Simulation summary

- Sb$_2$Se$_2$Te (space group R3m, No. 160): DD-PBE0 theoretical widest gap near the Fermi level 0.571 eV, theoretical gap between filled and empty levels 0.571 eV
- Zn$_3$Cu$_2$Au$_4$ (space group C2/m, No. 12), (0 0 1) surface, thickness t = 5.9 Å: r2SCAN meta-GGA (remark: doubtful: the k-mesh, or the interpolation on it, may be too coarse) density of states within about 0.2 eV of the Fermi level 0.312 states/eV per atom